Calculated properties

According to r2SCAN meta-GGA, a neutral Zn vacancy (site 8 of 8) in Zn8SSe7 [P3m1] (48-atom cell) has an average displacement of first-nearest-neighbor atoms away from the defect site of 0.041 Å and a maximum atomic displacement in the host lattice of 0.143 Å.